Simulation summary

Within r2SCAN meta-GGA, a neutral Ti_i center in Ti4HfN4 in I4/m, #87 (36-atom cell, from the pure elements) is found to have a defect formation energy of 6.92 eV.